{"compound": "reaction cyclo[CH(Si)CHCHCHCH]* → (Cp)* + Si* on Si-terminated Mo5Si3(110)", "method": "rev-vdW-DF2", "Si-C distance in the transition state (breaking bond) [Å]": 2.60, "magnitude of the transition state's imaginary frequency (rigid slab) [cm-1]": 95, "net Bader charge on the adsorbate in the transition state [e]": -0.95, "zero-point correction to the forward barrier [eV]": -0.04}